Computed values

Crystal, Space group, System, Functional, Remark, Result
hexagonal YbPt2B, P6222, "(11-20) slab, thickness t = 6.2 Å", r2SCAN+SOC, -, calculated energy band gap 0.00 eV
monoclinic FeAl5, P21/m, "point defect Fe_i⁰, 36-atom host supercell, Fe-rich regime", PBEsol, -, formation energy 0.43 eV
tetragonal Ti2WAl, P4/mmm, -, r2SCAN, -, mean density of states in a window of roughly ±0.2 eV centred on EF 0.547 states/eV per atom; average vF 4.177 10⁵ m/s
monoclinic WPO5, C2/c, "point defect S_P, 1 out of 4", PBEsol, -, mean density of states in a window of roughly ±0.4 eV centred on EF 0.420 states/eV per atom
CuAsO4, I-4, "neutral Cu-on-As antisite, 24-atom cell", HSE06, -, average outward displacement of the defect's nearest neighbors 0.146 Å; maximum host-atom displacement 0.154 Å
hexagonal Ni2Sn3, P63/mmc, -, PBEsol+DMFT, -, max. long-lived d moment (PM state) 0.038 μ_B; max. d-shell μ_inst 0.956 μ_B
In3Ga2P5, Imm2, "neutral Ga-on-P antisite (site 1 of 3), 30-atom cell", r2SCAN, -, average outward displacement of the defect's nearest neighbors 0.045 Å; maximum host-atom displacement 0.108 Å
FeVO4, Pnc2, "Pb substituting for Fe, 1 in 4", PBEsol, not the ground state, substitution energy E_sub 0.99 eV